Formula  Symmetry  System  Functional  Result
C4H4GaI3N2  P-1  +1.6% biaxial strain in the (001) plane, other dimensions held  rVV10  total energy per atom referenced to zero strain 0.733 meV atom⁻¹; average in-plane stress (σ_xx + σ_yy)/2 (tensile > 0) 0.363 GPa
TiNi3  P21/m  -  MACE-MPA-0 (machine-learned potential)  lowest zone-centre optic mode frequency (negative when imaginary) 90.69 cm^-1
ZrCoNi  Cmcm, #63  lattice parameters set to TaCoNi values  DFT-PBEsol  B_0 262 GPa
SrTa2V2O11  Cm, #8  -  hybrid DFT (HSE06)  calculated minimum direct energy gap 4.200 eV